Computed values

Hg2Zn4TeSSe4 in C2, +3.6% [100]/[010] shear strain; DFT (PBEsol); energy relative to the unstrained cell: 3.134 meV/atom; shear stress: 1.130 GPa
Co4As4SeS3 in #146; PET-OMat-S (machine-learned potential); elastic constant C44: 105.1 GPa; highest zone-centre vibration of the computed cell: 364.3 cm⁻¹; Poisson's ratio (Hill average): 0.215; longitudinal speed of sound in a polycrystal: 6.191 km/s; transverse speed of sound in a polycrystal: 3.730 km/s; elastic Debye temperature: 499.4 K
trigonal barium disilicide; DFT (PBEsol); phonon-limited resistivity at 300 K: 26.9 μΩ cm
rhombohedral ordered EuGa$_{0.5}$Al$_{0.5}$ in R3m, #160; HSE06+D3(BJ); volume: 28.4 Å³/atom